Computed values

When rhombohedral ordered ZnS0.6Se0.4 (space group R3m, No. 160) is calculated with DFT-HSE06, the calculated band gap is 2.7 eV.
We ran DFT-PBE on a sheet of MgSnS2 and found that its calculated band gap is 1.5 eV.
We ran rVV10 on GaB3N2P2 (space group Pmm2) and found that its calculated band gap is 0.6 eV.
When NiSnN2 (space group P3m1) is calculated with DFT-r2SCAN, the calculated band gap is 0.0 eV.
We ran SCAN on monoclinic NbWS4 (space group Cm, No. 8) (constrained to the NbWSe4 lattice) and found that its calculated band gap is 0.0 eV.
When Fe2PtPd (space group Pmmm) (on the lattice of Fe2PtNi) is calculated with DFT-r2SCAN, the calculated band gap is 0.0 eV.
When monoclinic InVO4 (space group C2/m) is calculated with DFT-PBEsol, the calculated band gap is 2.9 eV.
When trigonal ordered CdSe0.5Te0.5 (space group P3m1, No. 156) is calculated with B3PW91, the calculated band gap is 1.3 eV.